SnTiS₂Te₂ [Pm], at the lattice parameters of SnGeS₂Te₂ by DFT-LDA => density of states within about 0.2 eV of the Fermi level 0.470 states/eV per atom
Al2B2N3Sb [P3m1], at 5 GPa by DFT (PBEsol) => density of states within about 0.2 eV of the Fermi level 0.185 states/eV per atom
PtMoSe4 [P2/m], at 1 GPa by optB88-vdW => density of states within about 0.2 eV of the Fermi level 0.626 states/eV per atom
IrCu₃ [Cmmm], P = 8 GPa by AM05 => density of states within about 0.2 eV of the Fermi level 0.540 states/eV per atom, mean Fermi velocity 5.145 10⁵ m/s
CaIn₂ [P6₃/mmc] by r2SCAN meta-GGA => density of states within about 0.2 eV of the Fermi level 0.127 states/eV per atom
Cu2Ge [P63/mmc], at 6 GPa by DFT-LDA => density of states within about 0.2 eV of the Fermi level 0.275 states/eV per atom
ZrSnTe₄, nanosheet, isotropic in-plane strain of +2% by revPBE (remark: doubtful) => density of states within about 0.2 eV of the Fermi level 0.364 states/eV per atom
Pb₂TiNbO₆ [Amm2] by revPBE => density of states within about 0.2 eV of the Fermi level 0.274 states/eV per atom
ordered PtGe₀.₂₅Si₀.₇₅ [Pm], ε_biax = +0.5% in the (010) plane by PBE+rVV10L => density of states within about 0.2 eV of the Fermi level 0.235 states/eV per atom
ordered W₀.₅Mo₀.₅Ge₀.₅Si₁.₅ [Amm2] by WC (remark: doubtful) => density of states within about 0.2 eV of the Fermi level 0.116 states/eV per atom
Ag₂NiSn [Fm-3m] by DFT (PBEsol) => density of states within about 0.2 eV of the Fermi level 0.501 states/eV per atom, mean Fermi velocity 6.489 10⁵ m/s
beta1-PdZn by rVV10 => density of states within about 0.2 eV of the Fermi level 0.225 states/eV per atom, mean Fermi velocity 11.03 10⁵ m/s
titanium carbide (TiC) [Fm-3m], at the lattice parameters of HfC by DFT-LDA => density of states within about 0.2 eV of the Fermi level 0.178 states/eV per atom, mean Fermi velocity 5.183 10⁵ m/s
TaRuCoAl [P4mm], at 4 GPa by DFT (PBEsol) => density of states within about 0.2 eV of the Fermi level 0.569 states/eV per atom, mean Fermi velocity 3.349 10⁵ m/s
TaWCo4 [F-43m], spins ferromagnetic by DFT (PBEsol) => density of states within about 0.2 eV of the Fermi level 1.636 states/eV per atom, spin polarisation near the Fermi level -16.76 %, largest spin moment on one atom 0.317 μB
PdAgCuBi [P3m1], at the lattice parameters of PdAgCuIn by RPBE => density of states within about 0.2 eV of the Fermi level 0.313 states/eV per atom